First-principles data

Calculations on Mo2AlSi3 (P4mm) with DFT (r2SCAN) yield a lightness in the CIE L*a*b* color space of 71, an a* value of 0.00, a yellowness (b*) of -5 and a C* of 5. Calculations on Ca2Au4InAl3 (P-4m2) with DFT (r2SCAN) yield a lightness in the CIE L*a*b* color space of 87, an a* value of -5, a yellowness (b*) of 3 and a C* of 6. Calculations on La2NiAu (P2_1/m) with DFT (r2SCAN) yield a lightness in the CIE L*a*b* color space of 78, an a* value of 2, a yellowness (b*) of 1 and a C* of 2. With DFT (r2SCAN), we obtain for Y4Pd3Ga (Pmm2) a lightness in the CIE L*a*b* color space of 78, an a* value of -3, a yellowness (b*) of 9 and a C* of 10. Calculations on BaLaAg2 (Pmn2_1) with DFT (r2SCAN) yield a lightness in the CIE L*a*b* color space of 75, an a* value of 1, a yellowness (b*) of 3 and a C* of 3. With DFT (r2SCAN), we obtain for DyNi3Al9 (R32) a lightness in the CIE L*a*b* color space of 77, an a* value of -1, a yellowness (b*) of -4 and a C* of 4. Calculations on LiRh3Si2 (P-3m1) with DFT (r2SCAN) yield a lightness in the CIE L*a*b* color space of 72, an a* value of 0.00, a yellowness (b*) of 0.00 and a C* of 0.00. With DFT (r2SCAN), we obtain for CaLaMgSn (F-43m) a lightness in the CIE L*a*b* color space of 79, an a* value of -4, a yellowness (b*) of -8 and a C* of 9. Calculations on Y2ScCu4Si4 (Immm) with DFT (r2SCAN) yield a lightness in the CIE L*a*b* color space of 75, an a* value of 2, a yellowness (b*) of 0.00 and a C* of 2. Calculations on Ca2RhPt3Ge4 (P-4m2) with DFT (r2SCAN) yield a lightness in the CIE L*a*b* color space of 83, an a* value of -6, a yellowness (b*) of 14 and a C* of 15. Calculations on Ca2RhP (Amm2) with DFT (r2SCAN) yield a lightness in the CIE L*a*b* color space of 73, an a* value of -2, a yellowness (b*) of 4 and a C* of 4. Calculations on BaSn2Bi3 (Pmmn) with r²SCAN+rVV10 yield a lightness in the CIE L*a*b* color space of 81, an a* value of -1, a yellowness (b*) of -1 and a C* of 1. Calculations on VNi9In2 (P4/mmm) with DFT (r2SCAN) yield a lightness in the CIE L*a*b* color space of 86, an a* value of -2, a yellowness (b*) of 4 and a C* of 5. With DFT (r2SCAN), we obtain for Sc3Pd2Si3 (Cmcm) a lightness in the CIE L*a*b* color space of 75, an a* value of -2, a yellowness (b*) of 5 and a C* of 5. Calculations on Cu2Ag3In4 (C2/m) with DFT (r2SCAN) yield a lightness in the CIE L*a*b* color space of 88, an a* value of 1, a yellowness (b*) of 3 and a C* of 3. Calculations on AuSn4SeS2 (P2/m) with DFT (r2SCAN) yield a lightness in the CIE L*a*b* color space of 80, an a* value of 2, a yellowness (b*) of -2 and a C* of 3.